Simulation summary

With r2SCAN, we obtain for Mn5FeGe3 (#193) a mean Bader basin volume (Mn) of 11.8 Å³, a mean Bader basin volume (Fe) of 12.6 Å³ and a mean Bader basin volume (Ge) of 17.6 Å³.